1. BAl2P2As in P3m1: WC calculated energy gap 0.61 eV
2. Cs4Cu3AgPo4 in I-42m: PBEsol0 calculated energy gap 1.51 eV
3. Li2TlPO4 in I-42m, -1% uniaxial strain along [100]: DSH calculated energy gap 5.70 eV
4. W3MoS3Se5 in P3m1, +2% biaxial strain in the (0001) plane: MS2 calculated energy gap 0.29 eV
5. Rh3Pt in I4/mmm: rev-vdW-DF2 calculated energy gap 0.00 eV
6. Ca2In3Sn in Cm: DFT (r2SCAN) calculated energy gap 0.00 eV
7. Al3P2As in P-4m2: DFT-PBEsol calculated energy gap 1.29 eV
8. CdZn4SeTe4 in R3m: hybrid DFT (HSE06) calculated energy gap 1.26 eV
9. ordered Si0.5Sn0.5 in P-6m2, at 0.5 GPa: SCAN0 calculated energy gap 1.44 eV
10. Ga7P3As3Sb in R3m, +1.2% uniaxial strain along [0001]: r2SCANh calculated energy gap 0.63 eV
11. cinnabar-type mercury(II) telluride, +1.2% shear strain between [11-20] and [0001]: DFT (r2SCAN) calculated energy gap 0.96 eV [expt.: unstrained HgTe (zincblende, F-43m): band gap 0.0 eV (298 K, zero-gap, direct)]
12. Hf2MoPd in Cmmm: r2SCAN+SOC calculated energy gap 0.00 eV
13. SrCo2Ge2 in I4/mmm, on the lattice of SrRu2Ge2: hybrid DFT (HSE06) calculated energy gap 0.00 eV
14. PtPdPb4 in P4/mmm: HISS calculated energy gap 0.00 eV
15. Ag4CuIn in P3m1: HSEsol calculated energy gap 0.00 eV
16. HfSeH2 in Pmn21: hybrid DFT (HSE06) calculated energy gap 0.63 eV